Q: What does r2SCAN on r2SCAN+rVV10 geometries give for a C atom (in C6H15HfN2; bonded to 3 H and C; 4.1 Å above the adsorbate-free surface's top heavy atom) of the adsorbed product of the step O-Hf(NEtMe)3* → O-Hf(NEtMe)(NMeCHMe)* + HNEtMe (earlier: Hf(NEtMe)4 binds at O-H and loses NEtMe as HNEtMe) on hydroxylated α-cristobalite SiO₂(101) (single silanols, 4.9 OH/nm²) (coverage = 0.61/nm2) (remark: the product may have lower forms)?
A: The Bader charge of C (ground state) is -0.02 e, the Bader charge of C (with the core hole, counting its charge) is -1.11 e and the adsorbate's gain of Bader electrons with the core hole (which overstates the charge transfer) is 0.10.